Calculated properties

transition state of the gas-phase abstraction Ti(N(CH3)2)2Cl2 + CH3 → Ti(N(CH3)2)2Cl + CH3Cl, doublet-state reaction by ωB97X-D3(BJ) => r_Ti–Cl (breaking bond) 2.25 angstrom, Mayer bond order of the scissile titanium–chlorine bond 0.87, interatomic distance R(C-Cl) of the incipient bond 2.18 angstrom, Mayer bond order of the developing carbon–chlorine bond 0.43
product complex (PC) for TiH2Cl2 + H2 → TiH3Cl + HCl (protolysis, gas phase), singlet state by ωB97X-D3(BJ) => length of the Ti–Cl bond that is cleaved in the reaction 2.63 angstrom, Mayer bond order of the Ti–Cl bond broken in the reaction 0.35, scissile H–H bond distance 2.94 angstrom, Mayer BO for the H-H bond that undergoes cleavage 0.00, Ti-H internuclear distance for the bond formed in going from reactants to products 1.69 angstrom, Mayer bond order (MBO) of the Ti–H bond created during the reaction 0.97